First-principles data

crystal & case & theory & length of the shortest copper–copper bond [angstrom] & longest Cu–Cu bond length [angstrom] & r(Cu_surf–N_ads) [angstrom] \\
\hline
bare Cu(111) surface & surface Cu atom (bonded to 9 Cu, and to N of the adsorbate; 0.3 Å above the adsorbate-free surface's top heavy atom; one of 2 alike) beside intact adsorbed Hf(NEtMe)4, surface coverage 0.67 nm⁻² & r²SCAN+rVV10 & 2.55 & 2.69 & 2.26 \\